DFT results

RPA@r2SCAN run on Li2CN2 [R-3m] finished: ΔHf = -0.68 eV/atom
MACE-MPA-0 (machine-learned potential) run on Sc2Ge2Se7 [C2/m, monoclinic] finished: ΔHf = -0.70 eV/atom
rVV10 run on Nb2Se3Te [P-6m2] finished: ΔHf = -0.67 eV/atom
DFT-PBEsol run on Cs3KH4O4 [P1] (remark: doubtful: it relaxed to a cell whose proportions differ from the given one's by over 8%) finished: ΔHf = -1.35 eV/atom
DFT-PBEsol run on NaCaP [P-62m] finished: ΔHf = -0.80 eV/atom
DFT-PBEsol run on InGaAl2P3As [Cm, monoclinic] finished: ΔHf = -0.41 eV/atom
WC run on Rh3CuAl4 [P4/mmm, tetragonal] finished: ΔHf = -0.86 eV/atom
DFT-HSE06 run on Hf2N2Se [P-3m1] (remark: doubtful: it includes the strain energy of another functional's geometry) finished: ΔHf = -1.85 eV/atom
DFT-HSE06 run on CuPt3Cd8 [Pm-3m, cubic] finished: ΔHf = -0.20 eV/atom
BEEF-vdW run on Mo4C3 [R3m, rhombohedral] (remark: doubtful: it includes the strain energy of another functional's geometry) finished: ΔHf = 0.01 eV/atom
DFT-r2SCAN run on ScAl2Si [I-4m2, tetragonal] finished: ΔHf = -0.40 eV/atom
DFT-r2SCAN run on SrMgIn3 [I-4m2] finished: ΔHf = -0.44 eV/atom
PET-OMat-S (machine-learned potential) run on LiPdH [P4/mmm, tetragonal] finished: ΔHf = -0.42 eV/atom
RPA@r2SCAN run on Ta2NbAsP2 [Amm2, orthorhombic] finished: ΔHf = -0.91 eV/atom
optB88-vdW run on BaGe2Sn3 [P6/mmm, hexagonal] finished: ΔHf = -0.19 eV/atom
WC run on Nb3MoAl2C2 [P3m1, trigonal] finished: ΔHf = -0.50 eV/atom